Simulation summary

CoCuS₄Zr (Imma), conduction electrons by r²SCAN + spin-orbit coupling (remark: The undoped crystal's own electrons and holes change the coefficient by 10 μV/K or more up to 10¹⁸ per cm³ at 300 K, up to 10²⁰ at 600 K and up to 10²⁰ at 900 K, and the second set's often at heavier doping and lower temperature too. Those values hang on the gap, and on giving electrons and holes the same relaxation time. r2SCAN usually makes a gap too narrow) => Seebeck coefficient (1e+18 cm⁻³ doping, 300 K) -536 μV/K, Seebeck coefficient (1e+19 cm⁻³ doping, 300 K) -381 μV/K, Seebeck coefficient (1e+20 cm⁻³ doping, 300 K) -196 μV/K, Seebeck coefficient (1e+21 cm⁻³ doping, 300 K) -75 μV/K
Li2PtH2 (Immm), holes by r²SCAN + spin-orbit coupling (remark: The undoped crystal's own electrons and holes change the coefficient by 10 μV/K or more up to 10²¹ per cm³ at 300 K, up to 10²¹ at 600 K and up to 10²¹ at 900 K, and the second set's often at heavier doping and lower temperature too. Those values hang on the overlap, and on giving electrons and holes the same relaxation time. r2SCAN can close a real gap. HSE06 gives these bands no gap) => Seebeck coefficient (1e+18 cm⁻³ doping, 900 K) 13 μV/K, Seebeck coefficient (1e+19 cm⁻³ doping, 900 K) 13 μV/K, Seebeck coefficient (1e+20 cm⁻³ doping, 900 K) 13 μV/K, Seebeck coefficient (1e+21 cm⁻³ doping, 900 K) 8 μV/K